First-principles data

[r2SCAN ΔSCF on r2SCAN+rVV10 geometries] bare Si(100), with buckled dimers (p(2×2)), C atom (in C5H7O; bonded to 3 H and C; one of 2 alike) of reacted acetylacetone (enol) (split into C5H7O (on Si) and OH (on Si)), coverage 0.85 per nm² (remark: not checked against measurements; other products may be lower): initial-state part of the C 1s shift (relative to C bonded to 3 H and C in gaseous Hacac, a mean over 2 such atoms) = 1.19 eV
[r2SCAN ΔSCF on r2SCAN+rVV10 geometries] bare cubic TaN(100), distorted, C atom (bonded to H, 2 C and Zr; one of 5 alike) of intact adsorbed ZrCp(NMe2)3, coverage 0.65 per nm² (remark: not checked against measurements; the thin slab distorts; the surface is metastable, as it has a lower form; the slab is probably too thin, so it may be 0.4 eV off): initial-state part of the C 1s shift (relative to C bonded to H, 2 C and Zr in gaseous ZrCp(NMe2)3, after adding the adsorbate-free surface's work function) = 0.88 eV
[r2SCAN ΔSCF on r2SCAN+rVV10 geometries] (101) surface of α-cristobalite SiO2 with a single-silanol density of 4.9 nm⁻², C atom (in C5CrO5; bonded to O and Cr; C-O 1.15 Å, C-Cr 1.89 Å; one of 4 alike) of the adsorbed product of the step Cr(CO)6 → Cr(CO)5* + CO, surface coverage 0.61 nm⁻² (remark: not checked against measurements; the product may have lower forms): initial-state part of the C 1s shift (relative to C bonded to O and Cr in gaseous Cr(CO)6) = -0.49 eV
[r2SCAN ΔSCF on r2SCAN+rVV10 geometries] bare (100) face of MgO, C atom (in C3H9Si; bonded to 3 H and Si; one of 3 alike) of the adsorbed product of the step SiMe3(NMe2) → SiMe3* + NMe2*, surface coverage 0.71 nm⁻² (remark: not checked against measurements; the product may have lower forms): initial-state part of the C 1s shift (relative to C bonded to 3 H and Si in gaseous SiMe3(NMe2)) = -0.18 eV
[r2SCAN ΔSCF on r2SCAN+rVV10 geometries] Ru(0001) with one hcp-bound O atom per four top-layer Ru atoms (2×2 periodicity), C atom (bonded to 3 H and Al) of intact adsorbed AlMeCl2, surface coverage 0.99 nm⁻² (remark: not checked against measurements): initial-state part of the C 1s shift (relative to C bonded to 3 H and Al in gaseous AlMeCl2, after adding the adsorbate-free surface's work function) = -0.08 eV
[r2SCAN ΔSCF on r2SCAN+rVV10 geometries] clean hexagonal La2O3(0001), C atom (bonded to 3 H and C; one of 2 alike) of intact adsorbed acetylacetone (enol), surface coverage 0.83 nm⁻² (remark: not checked against measurements; at best metastable, as a reacted form is lower): initial-state part of the C 1s shift (relative to C bonded to 3 H and C in gaseous Hacac, a mean over 2 such atoms) = -0.42 eV
[r2SCAN ΔSCF on r2SCAN+rVV10 geometries] clean Si0.5Ge0.5(100)-p(2×2) with buckled dimers, C atom (in C4H10AlO; bonded to H, O and 2 C) of reacted AlMe2(OiPr) (split into C4H10AlO (on Ge and Si) and CH3 (on Si)), surface coverage 0.82 nm⁻² (remark: not checked against measurements; one random arrangement of the alloy; other products may be lower): initial-state part of the C 1s shift (relative to C bonded to H, O and 2 C in gaseous AlMe2(OiPr)) = 2.08 eV
[r2SCAN ΔSCF on r2SCAN+rVV10 geometries] bare (110) face of NiAl, C atom (in a molecule with no bond to the surface; bonded to 3 H and Pt; one of 3 alike) of intact adsorbed Pt(MeCp)Me3, surface coverage 1.08 nm⁻² (remark: not checked against measurements): initial-state part of the C 1s shift (relative to C bonded to 3 H and Pt in gaseous Pt(MeCp)Me3, after adding the adsorbate-free surface's work function) = 0.72 eV
[r2SCAN ΔSCF on r2SCAN+rVV10 geometries] clean Pt(111), C atom (in C9H15Pt; bonded to 3 H and Pt; 5.8 Å above the adsorbate-free surface's top heavy atom; one of 2 alike) of the adsorbed product of the step Pt(MeCp)Me3 → C9H15Pt* + H* (Pt(MeCp)Me3 dissociates at a C-H bond of the ring's methyl), surface coverage 0.94 nm⁻² (remark: not checked against measurements; the program warned about the relaxation's electronic state; the product may have lower forms): initial-state part of the C 1s shift (relative to C bonded to 3 H and Pt in gaseous Pt(MeCp)Me3, after adding the adsorbate-free surface's work function) = 2.61 eV
[r2SCAN ΔSCF on r2SCAN+rVV10 geometries] F-terminated monoclinic HfO2(001) (7.6 bridging F/nm²), C atom (in C5HF6O2; bonded to O and 2 C; one of 2 alike) of reacted hexafluoroacetylacetone (enol) (split into C5HF6O2 (on Hf) and H (on O)), surface coverage 0.95 nm⁻² (remark: not checked against measurements; one of several forms of this termination; the surface is metastable, as it has a lower form; other products may be lower): initial-state part of the C 1s shift (relative to C bonded to O and 2 C in gaseous Hhfac, a mean over 2 such atoms) = 0.28 eV